Computed values

A Si dangling bond (backed by three Si, a centre of the Pb family) with added H near the interface of SiO2 on Si(001) (model 2) (1.1 Å into the Si from interface 1) was studied in r2SCAN (remark: one site in one model; a lower structure may be missing; the same calculation in HSE06 missed its lab check), where its E_b(H) at constant q = 0 (vs. free H atom, E_b > 0 means bound) equals 3.36 eV, its energy required to remove H as a free atom with E_F at the top of the Si valence band equals 3.36 eV, its H binding energy with respect to the isolated atom, Fermi energy at the centre of the Si band gap (positive if binding is favourable) equals 3.36 eV and its binding energy relative to an isolated H atom with the Fermi level at the Si conduction band minimum (positive = bound) equals 3.33 eV.
a Ga vacancy with added H near the interface of amorphous HfO2 on amorphous InGaZnO4 (1.0 Å into the amorphous InGaZnO4 from interface 1) was studied in r2SCAN (remark: one site in one model; includes a wider rearrangement of the stack; an unsure charge correction; its depth differs with its charge; not checked against measurements), where its detachment energy of hydrogen as a free atom when the Fermi level lies at midgap of amorphous InGaZnO4 equals 4.43 eV.